crystal & symmetry & theory & calculated energy band gap [eV] \\
\hline
SrHN & I4mm & HISS & 3.68 \\